B4HfTi2 in Immm by PBEsol → cell parameter a 3.076 angstrom, unit-cell parameter b 3.335 angstrom, lattice constant c 13.84 angstrom, crystallographic density D_x 7.426 g/cc, mean nearest-neighbour distance 2.051 angstrom
Ni5Rh4 in I4/mmm by r2SCAN → cell parameter a 7.797 angstrom, lattice constant c 3.627 angstrom, crystallographic density D_x 10.62 g/cc, mean nearest-neighbour distance 2.554 angstrom
Mo4MnGaSe8 in F-43m, -3% biaxial strain in the (111) plane by PBEsol → cell parameter a 10.34 angstrom, crystallographic density D_x 6.870 g/cc, mean nearest-neighbour distance 2.351 angstrom, shortest Mo nearest-neighbour distance 2.406 angstrom, distance from molybdenum to the furthest atom in its first coordination sphere 2.421 angstrom, strain along the (111) plane normal 3.261 %
C2Hf7N2Ti in Pmm2 by r2SCAN → cell parameter a 3.265 angstrom, unit-cell parameter b 7.591 angstrom, lattice constant c 7.448 angstrom, crystallographic density D_x 12.14 g/cc, mean nearest-neighbour distance 2.214 angstrom
CoNi5S8 in F-43m by r2SCAN → cell parameter a 9.355 angstrom, crystallographic density D_x 4.940 g/cc, mean nearest-neighbour distance 2.177 angstrom
BeMg2SeTe2 in Imm2, -1.2% biaxial strain in the (010) plane by HSE06 → cell parameter a 4.116 angstrom, unit-cell parameter b 13.02 angstrom, lattice constant c 5.982 angstrom, crystallographic density D_x 4.058 g/cc, mean nearest-neighbour distance 2.456 angstrom, shortest Te nearest-neighbour distance 2.434 angstrom
GeSe3 in P21/m by r2SCAN+rVV10 → cell parameter a 5.649 angstrom, unit-cell parameter b 3.915 angstrom, lattice constant c 9.348 angstrom, crystallographic density D_x 5.198 g/cc, mean nearest-neighbour distance 2.406 angstrom, ∠(a, c) of the conventional cell 106.9 °; vs experiment: Ge0.25Se0.75 (alloy, amorphous): density 4.35 g/cm³
Co4Fe2GeSi3 in Pmm2 by PBEsol → cell parameter a 3.730 angstrom, unit-cell parameter b 4.827 angstrom, lattice constant c 6.507 angstrom, crystallographic density D_x 7.148 g/cc, mean nearest-neighbour distance 2.342 angstrom, shortest Si nearest-neighbour distance 2.300 angstrom
monoclinic BaBiO3 in C2/m, biaxial ε_∥ = -1.5%, (001) plane by r2SCAN → cell parameter a 10.49 angstrom, unit-cell parameter b 6.065 angstrom, lattice constant c 6.241 angstrom, crystallographic density D_x 8.006 g/cc, mean nearest-neighbour distance 2.256 angstrom, shortest Ba nearest-neighbour distance 2.702 angstrom; vs experiment: BaBiO3 (perovskite, C2/m): a = 4.354 Å (pseudo-cubic cell parameter of monoclinic crystal, powder x-ray diffraction, on the paper's own axes); unstrained BaBiO3 (orthorhombic): density 7.88 g/cm³
Ba2FeTaO6 in P4/mmm, P4/mmm order with 33% unlike pairs by r2SCAN → cell parameter a 4.027 angstrom, lattice constant c 8.314 angstrom, crystallographic density D_x 7.481 g/cc, mean nearest-neighbour distance 2.148 angstrom
In2MgS4 in P63mc, under uniaxial strain of -1% in the [1-100] direction by r2SCAN+D3(BJ) → cell parameter a 3.944 angstrom, lattice constant c 24.00 angstrom, crystallographic density D_x 3.899 g/cc, mean nearest-neighbour distance 2.469 angstrom, shortest Mg nearest-neighbour distance 2.360 angstrom, distance from magnesium to the furthest atom in its first coordination sphere 2.606 angstrom; vs experiment: unstrained In2MgS4 (spinel, Fd-3m): density 4.132 g/cm³ (X-ray density)
Pb5S5SnTe in P3m1 by r2SCAN+rVV10 → cell parameter a 4.135 angstrom, lattice constant c 22.87 angstrom, crystallographic density D_x 7.074 g/cc, mean nearest-neighbour distance 2.870 angstrom, shortest Sn nearest-neighbour distance 3.011 angstrom, distance from tin to the furthest atom in its first coordination sphere 3.174 angstrom